Computed values

According to r2SCAN+rVV10 on rescaled rev-vdW-DF2 geometries, Co/Si-terminated CoSi2(110) with one Si atom 1.9 Å below the surface replaced by Ga (remark: the same calculation in rev-vdW-DF2 missed its lab check on pure metals) has a substitutional impurity formation energy (μ_Ga set by gaseous GaH3 minus 3/2 H2, μ_Si by bulk solid Si) of -0.83 eV and a segregation energy relative to the equivalent site 3.8 Å below the surface (negative if this site is favored) of 0.05 eV.
According to rev-vdW-DF2, Al/Ir-terminated IrAl(110) with one Ir atom 2.3 Å below the surface replaced by Rh (remark: this method missed its lab check on pure metals) has a Rh-for-Ir substitution energy vs. solid rhodium and iridium of -0.31 eV and a segregation energy relative to the equivalent site 4.4 Å below the surface (negative if this site is favored) of -0.06 eV.
According to r²SCAN, Pd on Ta's site in amorphous Cu50Ta50 (mean over sites) (remark: not checked against measurements; a learned potential made the glass; only 2 sites gave a value) has an energy of substitution with Pd and Ta chemical potentials taken from the bulk elements of -0.35 eV.
At the r²SCAN level, Zn_Ta in a-Ta4N (site average) (remark: not checked against measurements; a learned potential made the glass) shows an energy of substitution with Zn and Ta chemical potentials taken from the bulk elements of 0.91 eV.
According to RPBE on r2SCAN geometries, Au on Zr's site in amorphous ZrB2 (mean over sites) (remark: not checked against measurements; a learned potential made the glass) has an energy of substitution with Au and Zr chemical potentials taken from the bulk elements of 2.74 eV.
At the rev-vdW-DF2 level, Rh-doped Ir(100) (one substitutional Rh in the topmost layer) (remark: this method missed its lab check on pure metals; the real surface reconstructs, unlike this one) shows a Rh-for-Ir substitution energy vs. solid rhodium and iridium of -0.30 eV and a segregation energy relative to the equivalent site 3.8 Å below the surface (negative if this site is favored) of -0.21 eV.
According to RPBE on rescaled rev-vdW-DF2 geometries, Ir in place of one Mo atom 0.6 Å below the Si-terminated Mo3Si(110) surface (remark: the same calculation in rev-vdW-DF2 missed its lab check on pure metals) has an Ir-for-Mo substitution energy vs. solid iridium and molybdenum of -0.08 eV and a segregation energy relative to the equivalent site 4.1 Å below the surface (negative if this site is favored) of -0.77 eV.
According to r²SCAN, Zn_Ta in a-Ta50C25N25 (site average) (remark: not checked against measurements; a learned potential made the glass) has an energy of substitution with Zn and Ta chemical potentials taken from the bulk elements of 2.03 eV.
At the BEEF-vdW on rescaled rev-vdW-DF2 geometries level, Ni/Si-terminated NiSi(010) with one Si atom 5.0 Å below the surface replaced by Sb (indexed with b < a < c) (remark: the same calculation in rev-vdW-DF2 missed its lab check on pure metals) shows a substitutional impurity formation energy (μ_Sb set by gaseous SbH3 minus 3/2 H2, μ_Si by bulk solid Si) of 0.21 eV.
At the PBEsol on r2SCAN geometries level, Y_Ta in a-Cu50Ta50 (site average) (remark: not checked against measurements; a learned potential made the glass; only 2 sites gave a value) shows an energy of substitution with Y and Ta chemical potentials taken from the bulk elements of 0.84 eV.
At the RPBE on rescaled rev-vdW-DF2 geometries level, the Rh_Si defect 3.4 Å beneath the Si/Ti-terminated (210) surface of TiSi (axes b < c < a) (remark: the same calculation in rev-vdW-DF2 missed its lab check on pure metals) shows a Rh-for-Si substitution energy vs. solid rhodium and silicon of 0.77 eV and a segregation energy relative to the equivalent site 5.0 Å below the surface (negative if this site is favored) of -0.08 eV.
According to r2SCAN+rVV10 on rescaled rev-vdW-DF2 geometries, Si/Ti-terminated C54-TiSi2(131) with one Si atom 0.5 Å below the surface replaced by Sc (scandium atom shifts off its nominal site on relaxing, crystal axes a < b < c) (remark: the same calculation in rev-vdW-DF2 missed its lab check on pure metals; a host atom moved far off its site) has a Sc-for-Si substitution energy vs. solid scandium and silicon of -0.40 eV and a segregation energy relative to the equivalent site 4.6 Å below the surface (negative if this site is favored) of -1.46 eV.
At the BEEF-vdW on rescaled rev-vdW-DF2 geometries level, Sb in place of one Al atom 5.7 Å below the Al-terminated NiAl(100) surface (remark: the same calculation in rev-vdW-DF2 missed its lab check on pure metals; the clean slab may be magnetic) shows a substitutional impurity formation energy (μ_Sb set by gaseous SbH3 minus 3/2 H2, μ_Al by bulk solid Al) of 0.85 eV.
At the r2SCAN+rVV10 on rescaled rev-vdW-DF2 geometries level, Mg-substituted ZrSi2(021) (Si-terminated, one Si → Mg, site depth 5.3 Å) (cell axes ordered c < a < b) (remark: the same calculation in rev-vdW-DF2 missed its lab check on pure metals) shows a Mg-for-Si substitution energy vs. solid magnesium and silicon of 1.28 eV.
According to r2SCAN+rVV10 on rescaled rev-vdW-DF2 geometries, Sc substituting for one Ta atom at a depth of 4.0 Å in Al-terminated Al3Ta(110) (remark: the same calculation in rev-vdW-DF2 missed its lab check on pure metals) has a Sc-for-Ta substitution energy vs. solid scandium and tantalum of 0.10 eV.
At the BEEF-vdW on rescaled rev-vdW-DF2 geometries level, substitutional S replacing one Ti atom at a depth of 2.2 Å beneath the TiN(100) surface (optimized geometry has S off its nominal site) (remark: the same calculation in rev-vdW-DF2 missed its lab check on pure metals; run without spin, though it may be magnetic; metastable, as the impurity lies over 1 eV lower away from the site) shows a formation energy of substitutional S on the Ti site relative to H2S(g) − H2(g) and Ti(s) of 7.52 eV and a segregation energy relative to the equivalent site 4.2 Å below the surface (negative if this site is favored) of 0.11 eV.
At the r2SCAN+rVV10 on rescaled rev-vdW-DF2 geometries level, a single Mg impurity on a subsurface Ni site 2.0 Å deep in ferromagnetic Ni(111) (remark: the same calculation in rev-vdW-DF2 missed its lab check on pure metals) shows a substitution energy of Mg for Ni relative to solid Mg and ferromagnetic bulk Ni of -0.07 eV and a segregation energy relative to the equivalent site 4.0 Å below the surface (negative if this site is favored) of -0.21 eV.
According to RPBE on rescaled rev-vdW-DF2 geometries, Si/Ti-terminated Ti5Si3(0001) with one Ti atom 0.2 Å below the surface replaced by Ag (remark: the same calculation in rev-vdW-DF2 missed its lab check on pure metals) has an Ag-for-Ti substitution energy vs. solid silver and titanium of 0.58 eV.
According to r²SCAN, V on W's site in amorphous W36Si14N50 (mean over sites) (remark: not checked against measurements; a learned potential made the glass) has an energy of substitution with V and W chemical potentials taken from the bulk elements of -1.49 eV.
At the r²SCAN level, Zn_Zr in a-Ni50Zr50 (site average) (remark: not checked against measurements; a learned potential made the glass; only 2 sites gave a value) shows an energy of substitution with Zn and Zr chemical potentials taken from the bulk elements of -0.03 eV.
At the r²SCAN level, Si_Ni in a-Ni60Nb40 (site average) (remark: not checked against measurements; a learned potential made the glass; only 2 sites gave a value) shows an energy of substitution with Si and Ni chemical potentials taken from the bulk elements of -0.98 eV.
At the RPBE on r2SCAN geometries level, Re on Nb's site in amorphous NbN (mean over sites) (remark: not checked against measurements; a learned potential made the glass) shows an energy of substitution with Re and Nb chemical potentials taken from the bulk elements of 2.49 eV.
At the r2SCAN+rVV10 on rescaled rev-vdW-DF2 geometries level, Rh in place of one Ru atom in the top plane of the stepped Ru(10-15) surface (remark: the same calculation in rev-vdW-DF2 missed its lab check on pure metals) shows a Rh-for-Ru substitution energy vs. solid rhodium and ruthenium of -0.44 eV and a segregation energy relative to the equivalent site 3.9 Å below the surface (negative if this site is favored) of -0.42 eV.
At the BEEF-vdW on rescaled rev-vdW-DF2 geometries level, Sc occupying a single Si vacancy 2.1 Å below the ScSi(010) surface with Sc termination (unit-cell axes c < a < b, Sc not retained on the lattice site) (remark: the same calculation in rev-vdW-DF2 missed its lab check on pure metals; a host atom moved far off its site) shows a Sc-for-Si substitution energy vs. solid scandium and silicon of 2.88 eV.